Computed values

| compound | system | method | remark | ΔE from the free atom to the saddle point for through-sheet diffusion [eV] | energy relative to an adatom on the pristine sheet, at the transition state for passing through [eV] |
|---|---|---|---|---|---|
| one Si atom on free-standing graphene with a trivacancy | - | HSE06-D3(BJ) on r²SCAN+rVV10 geometries | r2SCAN+rVV10 missed the one such barrier measured; bonds of the sheet break open; the top is no saddle, but the path's highest minimum; partly strain, at r2SCAN+rVV10's lattice constant | -8.35 | -7.81 |
| lone Se atom on freestanding monolayer h-BN hosting a 21.8° tilt boundary of 5–7 rings with homonuclear N–N bonds | the relaxed defect's faces differ, one named the top side | r²SCAN+rVV10 | r2SCAN+rVV10 missed the one such barrier measured; bonds of the sheet break open | 2.68 | 3.13 |